Calculated properties

CuIn2S4 [Fd-3m] (spin-orbit: if heavy) was studied in isotropic Eliashberg theory in r2SCAN, where its superconducting transition temperature from isotropic Eliashberg theory equals 0.0 K.